Simulation summary

[r2SCAN+rVV10] short-circuited Pt(111)/wurtzite Al0.67Sc0.33N(0001)/Pt(111) capacitor, 8 cation planes thick, ordered alloy with zigzag chains of the rarer cation, at -1% biaxial strain, fcc Pt strained to fit the film, abrupt single-domain model, at the interface that the polarization points away from (remark: not checked against measurements): surface density of contacts between the film's Al and the electrode's Pt = 11.1 per nm², shortest contact distance between film Al and electrode Pt atoms = 3.04 Å, average Al(film)–Pt(electrode) bond length = 3.06 Å